Simulation summary

HSE06 run on Ti5CN4 (110) surface (I4/mmm, No. 139), 4.2 Å thick finished: vacuum work function = 2.60 eV
HSE06 run on Zr-Ru-Al compound ZrRuAl (P-62m, No. 189), (10-10)-oriented surface, 21.0 Å thick finished: vacuum work function = 3.86 eV
optPBE-vdW run on Nb6CN2, (10-10)-oriented slab, ca. 9 Å thick, in the ordered crystal's own setting finished: vacuum work function = 3.91 eV
r2SCAN run on Co-Zn-Ga compound Co2Zn2Ga (P4/mbm, No. 127), (100)-oriented surface, 11.8 Å thick (remark: doubtful) finished: vacuum work function = 4.19 eV
r2SCAN run on Zr3InC (zirconium indium carbide) (C2/m, No. 12), (110)-oriented surface, 8.4 Å thick finished: vacuum work function = 3.40 eV
HSE06 run on W-Rh compound WRh3 (P6_3/mmc, No. 194), (10-11)-oriented surface, 6.4 Å thick finished: vacuum work function = 4.63 eV
r2SCAN+SOC run on Zr-Au compound Zr8Au (I4/mmm, No. 139), (001)-oriented surface, 8.4 Å thick finished: vacuum work function = 3.58 eV
WC run on Ti-Co compound Ti5Co (P6_3/mmc, No. 194), (10-10)-oriented surface, 14.1 Å thick finished: vacuum work function = 3.12 eV
r2SCAN run on LaAgCu (C2/m), (110) surface, 7.7 Å film finished: vacuum work function = 2.34 eV
vdW-DF3-opt1 run on Sc-Ag-Al compound Sc2Ag2Al (Cmmm, No. 65), (110)-oriented surface, 8.4 Å thick finished: vacuum work function = 3.44 eV
rev-vdW-DF2 run on YWN2 (yttrium tungsten nitride) (Pnma, No. 62), (001)-oriented surface, 10.4 Å thick finished: vacuum work function = 4.53 eV
HSE06 run on Rh-Ni-Ga compound Rh3NiGa2 (P-3m1, No. 164), (11-20)-oriented surface, 8.4 Å thick finished: vacuum work function = 4.59 eV
r2SCAN run on Ba-Zn-Al-Sn compound BaZn2AlSn (I4mm, No. 107), (100)-oriented surface, 9.2 Å thick finished: vacuum work function = 3.52 eV
WC run on LaH2Cl, neutral lanthanum vacancy in a sheet, 72-site supercell (remark: doubtful: the cell's symmetry or starting geometry may have kept it from a lower structure) finished: vacuum work function = 5.11 eV
rev-vdW-DF2 run on Pd-Au-Sn compound Pd8AuSn2 (Immm, No. 71), (001)-oriented surface, 17.9 Å thick finished: vacuum work function = 5.02 eV
r2SCAN+rVV10 run on HfSn4SSe9, Al substituting for Sn (site 2 of 4) in a sheet, 25% Al finished: vacuum work function = 6.34 eV
PBEsol run on U-Hg compound UHg2 (P6/mmm, No. 191), (11-20)-oriented surface, 10.1 Å thick finished: vacuum work function = 4.07 eV
HSE06 run on Sr-Rh-Ag compound Sr6Rh2Ag (P-31m, No. 162), (11-20)-oriented surface, 11.0 Å thick finished: vacuum work function = 2.40 eV
HSE06 run on Nb-W-Mo compound NbWMo3 (I4mm, No. 107), (100)-oriented surface, 7.9 Å thick finished: vacuum work function = 3.92 eV
r2SCAN+rVV10 run on Ti3Cu4Ge2 (titanium copper germanide) (P-62m, No. 189), (10-10)-oriented surface, 21.2 Å thick finished: vacuum work function = 3.77 eV
r2SCAN run on NiCu3Al6 (P3m1), (11-20) surface, 4.1 Å film finished: vacuum work function = 4.66 eV
PBEsol run on CaRuCoSi2 (calcium ruthenium cobalt silicide) (I-4m2, No. 119), (100)-oriented surface, 10.0 Å thick finished: vacuum work function = 4.25 eV
r2SCAN+D3(BJ) run on AgSb2F12 (P-1, No. 2), two-dimensional crystal, 1L finished: vacuum work function = 9.89 eV
PBEsol run on LaSi (lanthanum silicide), (001)-oriented slab, thickness ~12 Å, Zr replacing the outermost La atoms finished: vacuum work function = 3.87 eV